Formula  Case  Method  Remark  Zr 3d5/2 binding energy (referenced to the vacuum level of the adsorbate-free surface, calibrated to one measured line) [eV]
pristine (-111) facet of m-ZrO2  surface Zr atom (bonded to 6 O, and to Cl of the adsorbate; 1.3 Å below the adsorbate-free surface's top heavy atom; one of 4 alike) beside reacted PCl3 (split into Cl2P (on O and Zr) and Cl (on Zr)), areal coverage of 0.75 per square nanometer  r2SCAN ΔSCF on r2SCAN+rVV10 geometries  its lab check passed, but had no case like this; its calibration, in a metal, may not carry over; other products may be lower; less sure for a transition metal in a compound  186.82